Computed values

HSE06 predicts that ordered BeSiSb0.5As1.5 (space group C2, monoclinic) has an enthalpy of formation of -0.21 eV per atom.
r²SCAN gives CrRbSe4Sn (space group P1, triclinic) a magnetic moment per atom of 0.43 Bohr magnetons per atom.
PBEsol gives FeMo4 (space group I4/m, tetragonal) a magnetic moment per atom of 0.46 Bohr magnetons per atom.
PBEsol gives BaFeHfLaO6 (space group I-4, tetragonal) (remark: not the ground state) a magnetic moment per atom of 0.50 Bohr magnetons per atom.